{"compound": "2H-CuAlO2", "space_group": "P6_3/mmc", "system": "+1.6% isotropic strain within the (10-10) plane", "method": "MACE-MPA-0 (machine-learned potential)", "strain-induced change in total energy [meV/atom]": 6.401, "average in-plane stress (σ_xx + σ_yy)/2 (tensile > 0) [GPa]": 6.006}
{"compound": "MgZnO2", "space_group": "Pmn21", "system": "+1.6% biaxial strain in the (001) plane, other dimensions held", "method": "GGA-PBEsol", "strain-induced change in total energy [meV/atom]": 4.489, "average in-plane stress (σ_xx + σ_yy)/2 (tensile > 0) [GPa]": 4.277}
{"compound": "WO3", "space_group": "P-42_1m", "system": "+0.75% isotropic strain within the (001) plane", "method": "MACE-MPA-0 (machine-learned potential)", "remark": "doubtful", "strain-induced change in total energy [meV/atom]": 0.906, "average in-plane stress (σ_xx + σ_yy)/2 (tensile > 0) [GPa]": 1.307}
{"compound": "Sb2Se2Te", "space_group": "R3m", "system": "-1% axial strain in the [0001] direction", "method": "PET-OMat-S+D3(BJ) (machine-learned potential)", "strain-induced change in total energy [meV/atom]": 0.247, "uniaxial stress σ (positive in tension) [GPa]": -0.274}
{"compound": "WSTe", "space_group": "R3m", "system": "biaxially strained by -1.5% in the (0001) plane, cell otherwise fixed", "method": "rev-vdW-DF2", "strain-induced change in total energy [meV/atom]": 7.218, "average in-plane stress (σ_xx + σ_yy)/2 (tensile > 0) [GPa]": -3.506}
{"compound": "CaTlSbBr2Cl4", "space_group": "C2", "system": "-3% axial strain in the [001] direction", "method": "GGA-PBEsol", "strain-induced change in total energy [meV/atom]": 0.879, "uniaxial stress σ (positive in tension) [GPa]": -0.287}
{"compound": "Ti2Ni", "space_group": "I4/mmm", "system": "biaxially strained by +2.4% in the (001) plane, cell otherwise fixed", "method": "EAM (force field)", "strain-induced change in total energy [meV/atom]": 12.53, "average in-plane stress (σ_xx + σ_yy)/2 (tensile > 0) [GPa]": 5.173}
{"compound": "CaAg2", "space_group": "Imma", "system": "+3% isotropic strain within the (010) plane", "method": "MACE-MPA-0 (machine-learned potential)", "strain-induced change in total energy [meV/atom]": 12.23, "average in-plane stress (σ_xx + σ_yy)/2 (tensile > 0) [GPa]": 2.603}
{"compound": "HfTe", "space_group": "I4_1md", "system": "shear strain of +2.25% between the [110] and [001] directions", "method": "MACE-MPA-0 (machine-learned potential)", "strain-induced change in total energy [meV/atom]": 2.523, "shearing stress [GPa]": 1.543}
{"compound": "ZrGeO4", "space_group": "I4_1/a", "system": "+1.5% isotropic strain within the (001) plane", "method": "GGA-PBEsol", "strain-induced change in total energy [meV/atom]": 6.587, "average in-plane stress (σ_xx + σ_yy)/2 (tensile > 0) [GPa]": 6.644}
{"compound": "LiAgGa2Te4", "space_group": "I-4", "system": "+1.2% uniaxial strain along [110]", "method": "vdW-DF3-opt1", "strain-induced change in total energy [meV/atom]": 0.461, "uniaxial stress σ (positive in tension) [GPa]": 0.457}
{"compound": "AgP2", "space_group": "P21/c", "system": "+2% biaxial strain in the (100) plane, other dimensions held", "method": "PET-OMat-S (machine-learned potential)", "strain-induced change in total energy [meV/atom]": 6.765, "average in-plane stress (σ_xx + σ_yy)/2 (tensile > 0) [GPa]": 2.730}
{"compound": "Cd2SnSiAs4", "space_group": "I-42m", "system": "+2.4% uniaxial strain along [100]", "method": "HSE06 hybrid DFT", "strain-induced change in total energy [meV/atom]": 2.397, "uniaxial stress σ (positive in tension) [GPa]": 1.260}
{"compound": "MgCdSeS", "space_group": "Pmm2", "system": "biaxially strained by -2.25% in the (001) plane, cell otherwise fixed", "method": "PET-OMAD-S (machine-learned potential)", "strain-induced change in total energy [meV/atom]": 11.24, "average in-plane stress (σ_xx + σ_yy)/2 (tensile > 0) [GPa]": -4.222}
{"compound": "GaAlNP", "space_group": "R3m", "system": "+1% biaxial strain in the (0001) plane", "method": "TM", "strain-induced change in total energy [meV/atom]": 1.953, "average in-plane stress (σ_xx + σ_yy)/2 (tensile > 0) [GPa]": 2.227}
{"compound": "MoTiSiGe3", "space_group": "C2", "system": "-1.5% biaxial strain in the (010) plane", "method": "PET-MAD-S 1.6 (machine-learned potential)", "strain-induced change in total energy [meV/atom]": 8.378, "average in-plane stress (σ_xx + σ_yy)/2 (tensile > 0) [GPa]": -6.105}
{"compound": "ZrAgGa2", "space_group": "P4/mmm", "system": "+3% biaxial strain in the (001) plane", "method": "PET-OMAD-S (machine-learned potential)", "strain-induced change in total energy [meV/atom]": 10.55, "average in-plane stress (σ_xx + σ_yy)/2 (tensile > 0) [GPa]": 3.158}
{"compound": "Cs2KRbCa4Sb4", "space_group": "I4mm", "system": "-1% uniaxial strain along [100]", "method": "DFT-LDA", "strain-induced change in total energy [meV/atom]": 0.416, "uniaxial stress σ (positive in tension) [GPa]": -0.341}
{"compound": "SrCaCdAsSb", "space_group": "Cmc2_1", "system": "-2% axial strain in the [100] direction", "method": "GGA-PBEsol", "strain-induced change in total energy [meV/atom]": 2.743, "uniaxial stress σ (positive in tension) [GPa]": -1.545}
{"compound": "4H-Ag", "system": "+1.2% axial strain in the [11-20] direction", "method": "EAM (force field)", "strain-induced change in total energy [meV/atom]": 0.723, "uniaxial stress σ (positive in tension) [GPa]": 1.092}
{"compound": "AgTlTe", "space_group": "Pnma", "system": "-0.8% isotropic strain within the (001) plane", "method": "GGA-PBEsol", "strain-induced change in total energy [meV/atom]": 0.308, "average in-plane stress (σ_xx + σ_yy)/2 (tensile > 0) [GPa]": -0.231}
{"compound": "rock salt SnSe", "space_group": "Fm-3m", "system": "+2.4% axial strain along [110] at fixed cross-section", "method": "r2SCAN meta-GGA", "strain-induced change in total energy [meV/atom]": 4.259, "uniaxial stress σ (positive in tension) [GPa]": 2.094}
{"compound": "NiSi2", "space_group": "Fm-3m", "system": "-2.25% biaxial strain in the (110) plane", "method": "GFN1-xTB (tight binding)", "strain-induced change in total energy [meV/atom]": 3.719, "average in-plane stress (σ_xx + σ_yy)/2 (tensile > 0) [GPa]": -1.407}
{"compound": "SiGe", "space_group": "Fmmm", "system": "-1% isotropic strain within the (001) plane", "method": "Tersoff (force field)", "strain-induced change in total energy [meV/atom]": 2.163, "average in-plane stress (σ_xx + σ_yy)/2 (tensile > 0) [GPa]": -1.545}
{"compound": "anduoite (RuAs2)", "system": "+3% axial strain in the [001] direction", "method": "DFT-LDA", "strain-induced change in total energy [meV/atom]": 10.06, "uniaxial stress σ (positive in tension) [GPa]": 6.631}
{"compound": "GaAl4N5", "space_group": "Imm2", "system": "+0.5% axial strain in the [100] direction", "method": "GGA-PBEsol", "strain-induced change in total energy [meV/atom]": 0.216, "uniaxial stress σ (positive in tension) [GPa]": 1.509}
{"compound": "tungstenite (WS2)", "space_group": "P6_3/mmc", "system": "+2% axial strain along [1-100] at fixed cross-section", "method": "MACE-MPA-0+D3(BJ) (machine-learned potential)", "strain-induced change in total energy [meV/atom]": 5.690, "uniaxial stress σ (positive in tension) [GPa]": 4.945}
{"compound": "Al3P2As", "space_group": "P3m1", "system": "+1.5% biaxial strain in the (0001) plane", "method": "r2SCAN meta-GGA", "strain-induced change in total energy [meV/atom]": 5.610, "average in-plane stress (σ_xx + σ_yy)/2 (tensile > 0) [GPa]": 2.768}
{"compound": "Sr6ZrO8", "space_group": "Fm-3m", "system": "+1.5% axial strain in the [111] direction", "method": "MACE-MPA-0 (machine-learned potential)", "strain-induced change in total energy [meV/atom]": 1.599, "uniaxial stress σ (positive in tension) [GPa]": 1.922}
{"compound": "MgHgZn2S4", "space_group": "R3m", "system": "+2.4% isotropic strain within the (0001) plane", "method": "PET-MAD-S 1.6+D3(BJ) (machine-learned potential)", "strain-induced change in total energy [meV/atom]": 8.593, "average in-plane stress (σ_xx + σ_yy)/2 (tensile > 0) [GPa]": 2.612}
{"compound": "triclinic CaGe2O5", "system": "biaxially strained by +2% in the (100) plane, cell otherwise fixed", "method": "rigid-ion Morse (force field)", "remark": "doubtful", "strain-induced change in total energy [meV/atom]": 10.11, "average in-plane stress (σ_xx + σ_yy)/2 (tensile > 0) [GPa]": 6.580}
{"compound": "Ag3Ga", "space_group": "Pm-3m", "system": "+1.6% biaxial strain in the (111) plane, other dimensions held", "method": "PET-OMat-S (machine-learned potential)", "strain-induced change in total energy [meV/atom]": 4.717, "average in-plane stress (σ_xx + σ_yy)/2 (tensile > 0) [GPa]": 2.345}